interstitial H near the interface of SiO2 on Si0.75Ge0.25(001) strained to Si, 2.0 Å into the amorphous SiO2 from interface 2, bonded to 1 O at charge +1, bonded to 1 H at charge -1 / HSE06 hybrid DFT (remark: one site in one model; shallow levels aren't counted; the defect moves or rebonds away from this site; its depth differs with its charge) / equilibrium charge state with EF = E_VBM of Si0.75Ge0.25: 1 e / thermodynamically stable charge state at EF = E_CBM in Si0.75Ge0.25: -1 e